{"formula": "As4In2MgSn", "sg": "I-42m", "xc": "r2SCAN+rVV10", "volume [Å³ per atom]": 28}